1. Y2Co4GaGe3 [C222]: PBEsol density of states within about 0.4 eV of the Fermi level 0.783 states/eV per atom
2. Zn2IrSr [R3m], lanthanum dopant on a strontium site (La_Sr), on 1 of 8 sublattice sites: PET-OMat-S (machine-learned potential) substitution energy -0.56 eV
3. In3B2PAs4(100) [Imm2], film thickness 7.6 Å: r2SCAN surface energy 0.42 J/m²
4. FeZr6Si2 [P31m], lead dopant on a silicon site (Pb_Si), on 1 of 6 sublattice sites: rMS-RPBEl (remark: doubtful: it includes the strain energy of another functional's geometry) substitution energy 1.18 eV
5. Ag2CdGeS4 [Pna21], Pb substituting for Ge, 1 in 4: PET-MAD-S 1.6 (machine-learned potential) substitution energy 1.09 eV
6. AuBa2Te2F2 [P-4m2], neutral fluorine-site vacancy (V_F) (site 2 of 2), 28-site supercell: PBEsol density of states within about 0.4 eV of the Fermi level 0.406 states/eV per atom
7. CaCu2Al [R3m], (11-20) surface, 8.3 Å film: HSE12s density of states within about 0.2 eV of the Fermi level 0.513 states/eV per atom
8. Ti2CAs(11-20) [R-3m], film thickness 6.3 Å: BEEF-vdW (remark: doubtful: it includes the strain energy of another functional's geometry) surface energy 1.83 J/m²
9. Cu3Fr3As2 [R-3m], germanium dopant on an arsenic site (Ge_As), on 1 of 8 sublattice sites: r2SCAN substitution energy 1.68 eV
10. SrB4O7 [Pmn21], fluorine dopant on an oxygen site (F_O) (site 3 of 4), on 1 of 28 sublattice sites: r2SCAN (remark: doubtful: the cell isn't fully relaxed) net spin moment of the cell 1 μB, largest spin moment on one atom 0.229 μB
11. Mg5SSe4(010) [Immm], film thickness 8.1 Å: r2SCAN+D3(BJ) calculated band gap 2.48 eV
12. Ni2CaP4 [Fddd]: r2SCAN+rVV10 density of states within about 0.4 eV of the Fermi level 0.371 states/eV per atom